First-principles data

* bare (110) face of InAs, surface In atom (bonded to H and 3 As; 0.1 Å below the adsorbate-free surface's top heavy atom) beside the adsorbed product of the step H2 → H* + H* (H2 dissociates at a bond to H), coverage 0.64 per nm²: r²SCAN+rVV10 (remark: the product may have lower forms) interatomic distance between bonded In and H atoms 1.73 Å, shortest In–As bond 2.63 Å, longest In–As bond length 2.75 Å